clean α-Al2O3(0001) surface, surface Al atom (bonded to 3 O, and to N of the adsorbate; 0.3 Å above the adsorbate-free surface's top heavy atom) beside intact adsorbed SiH2(NEt2)2, coverage 0.73 × 10¹⁴ cm⁻²
functional: r2SCAN+rVV10
remark: partly dissociated, with a bond stretched by over 18%
shortest Al–O bond: 1.73 angstrom
Al-O bond length (max): 1.74 angstrom
Al–N bond length to the adsorbate: 1.90 angstrom